Calculated properties

wurtzite AlN (space group P63mc), W on Al's site, charge +3, no free-carrier scattering, averaged over directions by HSE06 (partly with r2SCAN force constants) + T-matrix and Boltzmann transport (remark: the same calculation in r2SCAN missed its lab check on dopants that give free carriers; the defect's scattering is probably a little low; rough, as it's largely extrapolated to long waves) -> lattice thermal conductivity κL (300 K, 1e21 defects/cm³) 22.8 W/mK